Al substituting for Si at the coincidence interface of C54 TiSi₂(001) with bcc Ta(110), substituting for Si 3.1 Å from the interface plane, one solute atom per 1.18 nm², matched at 6:15 surface cells, rotated by 10.7°, Ta strained by 1.6% and 0.2%, with a the shortest axis and c the longest
functional: r2SCAN meta-GGA
remark: not checked against measurements; an idealized interface, with no sites tried inside the Ta
E_seg relative to a substitutional site in bulk TiSi₂ (negative if bound): -0.68 eV